| compound | system | method | remark | result |
|---|---|---|---|---|
| a-SiO$_{2}$ surface at a coverage of 4.1 OH/nm² | band of the bend of OH bonded to Si (the 2nd highest in wavenumber of 3 such; one mode per cell) at the reacting site before the step O-H* + SiMe3(NC4H8) → O-SiMe2(NC4H8)* + CH4, computational cell 1.5 nm² in area | DFT-PBEsol | such values missed their lab check in r2SCAN+rVV10; one small patch, and a learned potential made the glass | vibrational frequency in the harmonic approximation 908 cm⁻¹ |
| aminated monoclinic HfO$_{2}$(001) with 3.8 bridging NH$_{2}$ and 3.8 bridging OH per square nanometre | band of the Hf-O stretch of O bonded to Hf and Mo (mixed with the skeletal bend at Mo bonded to Cl, N and four O; the lower in wavenumber of 2 such; one mode per cell) at the reacting site after the step N-H* + MoO2Cl2 → N-MoO2Cl* + HCl, computational cell 1.1 nm² in area | r2SCAN+rVV10 | such values missed their lab check in r2SCAN+rVV10; the product may have lower forms; less sure, as it couples to atoms that were held | vibrational frequency in the harmonic approximation 399 cm⁻¹; harmonic band position after H → D exchange 394 cm⁻¹ |